First-principles data

1. Ni3Sn4 (space group C2/m, monoclinic): PBE density of states within about 0.2 eV of the Fermi energy 0.400 states/eV per atom
2. monoclinic AlNbO4, (100) facet, 17.4 Å film: vdW-DF-cx ionization energy 7.61 eV
3. OSeTh (space group P4/nmm, tetragonal), (100) facet, 4.0 Å film: r2SCAN γ_surf 0.60 J/m2
4. YGaAl4N6 (space group Cm), neutral N vacancy (site 1 of 6), 36-atom cell, from the pure elements: PET-OMat-S (machine-learned potential) E_f 2.45 eV
5. Au3Rb3Sb2 (space group R-3m, rhombohedral): LDA ΔE_f -0.40 eV/atom
6. HfO4V (space group Cmmm, orthorhombic), (100) facet, 13.1 Å film: LDA net magnetic moment μ 0.17 μB per atom
7. CMgSnTe (space group R3m, rhombohedral), (11-20) facet, 3.9 Å film: PBE ionization energy 4.88 eV
8. As2Ga3P (space group Imm2, orthorhombic), (100) facet, 7.9 Å film: HSE06@PBE calculated lowest direct bandgap 1.921 eV
9. ordered Cd0.5Hg0.5S0.5Te0.5 (space group P3m1, trigonal), (11-20) facet, 8.9 Å film: PBEsol+D3(BJ) ionization energy 5.58 eV
10. ordered Ba0.5Sr0.5TiO3 (space group Cm, monoclinic), Fe on the Ti site (Fe(Ti)) (site 1 of 2), 1 in 6: PBEsol total magnetic moment per cell 2 μB, maximum site-projected spin moment 1.658 μB
11. orthorhombic IrSi, (001) facet, 6.3 Å film: revPBE (remark: doubtful: it includes the strain energy of another functional's geometry) γ_surf 2.06 J/m2
12. alpha-CdO4S: PBE calculated band gap 3.38 eV
13. layered α-AlLiO2, (11-20) facet, 5.6 Å film: rigid-ion Morse (force field) γ_surf 2.58 J/m2
14. ordered Ga0.5Al0.5N, thin (110)-oriented layer, about 10 Å thick ({100} on the underlying cubic axes), with B for the outermost Al: PBEsol density of states within about 0.2 eV of the Fermi energy 0.093 states/eV per atom
15. TiCrC2 (space group R-3m), (10-10) surface, 3.4 Å film: PBE (remark: doubtful) mean nearest-neighbour (NN) spacing 1.966 Å, distance between the top and bottom atomic planes of the slab 2.289 Å, minimum nearest-neighbour distance 1.906 Å
16. ordered Mg0.5Zn0.5O (space group P-6m2, hexagonal), N on the O site (N(O)) (next to 3 Mg and 2 Zn), 12.5% N: r2SCAN lattice parameter a 3.498 Å, unit cell dimension c 4.234 Å, ⟨d_NN⟩ (dopant site, 5-fold coordination) 2.060 Å, ΔV_atom/V_atom 0.522 %